Calculated properties

MgInAlO4 in R3m was studied in PBEsol, where its ΔE_f equals -2.48 eV/atom.
Within PBEsol, delafossite ScCuO₂ in R-3m is found to have a ΔE_f of -2.43 eV/atom.
Within LDA, TaNbC₂ in P4/nmm (2 + 2 superlattice) (remark: doubtful: it includes the strain energy of another functional's geometry) is found to have a ΔE_f of -0.68 eV/atom.
Within r²SCAN, CaPb₂P₂ in P-3m1 is found to have a ΔE_f of -0.63 eV/atom.
Within PET-MAD-S 1.6 (machine-learned potential), In₂AlNAs₂ in I-4m2 is found to have a ΔE_f of -0.24 eV/atom.
Mg3PbSe4 in Pm-3m was studied in r²SCAN, where its ΔE_f equals -1.14 eV/atom.
IrCu in P4/mmm was studied in PBEsol, where its ΔE_f equals 0.28 eV/atom.
Within AM05, HfSiC2 in P-4m2 is found to have a ΔE_f of 0.04 eV/atom.
HfTi2CN2 in P3m1 was studied in PET-MAD-S 1.6 (machine-learned potential), where its ΔE_f equals -1.70 eV/atom.
VRuSi in F-43m was studied in PBEsol, where its ΔE_f equals -0.25 eV/atom.
Within PET-OMAD-S (machine-learned potential), Pt2CuAl in P4/mmm is found to have a ΔE_f of -0.71 eV/atom.
Within MACE-MPA-0 (machine-learned potential), BaAu₅ in P6/mmm is found to have a ΔE_f of -0.44 eV/atom.
TaWNbRu in F-43m was studied in r²SCAN, where its ΔE_f equals -0.13 eV/atom.
Within PET-OMat-S (machine-learned potential), RhCuIn₂ in P4/mmm is found to have a ΔE_f of -0.14 eV/atom.
HfCl₂ (hafnium dichloride) in Fm-3m was studied in SCAN (remark: doubtful: it includes the strain energy of another functional's geometry), where its ΔE_f equals -0.94 eV/atom.
Experiment gives Ni3Sn (P63/mmc) a formation enthalpy of -97.3 kJ/mol (298 K). L12 Ni₃Sn was studied in r²SCAN, where its ΔE_f equals -0.15 eV/atom.